Computed values

- amorphous SiO2 on amorphous InGaZnO4, O vacancy with added N (charge +5; 0.5 Å into the amorphous InGaZnO4 from the interface; nearest its centre are N at 0.0 Å, O at 1.2 Å and O at 1.4 Å) in a stack: PBEsol on HSE06 geometries (remark: atoms' shifts narrowly missed their lab check; one small model of the interface; includes a wider rearrangement of the stack; an unsure alignment; atoms move off their sites; the passivant doesn't stay bonded at the defect) defect-induced O 1s core-level binding-energy shift without final-state effects, for an individual atom 1.2 Å from the defect centre 3.38 eV, defect-induced O 1s core-level binding-energy shift without final-state effects, for an individual atom 1.4 Å from the defect centre 2.46 eV, defect-induced O 1s core-level binding-energy shift without final-state effects, for an individual atom 2.6 Å from the defect centre 1.45 eV, defect-induced Si 2p core-level binding-energy shift without final-state effects, for an individual atom 2.6 Å from the defect centre 0.89 eV, defect-induced In 3d core-level binding-energy shift without final-state effects, for an individual atom 2.9 Å from the defect centre 1.78 eV, defect-induced O 1s core-level binding energy shift (initial-state approximation, single atom at 3.0 Å from the defect centre, lower-valued of 2 groups there) 0.29 eV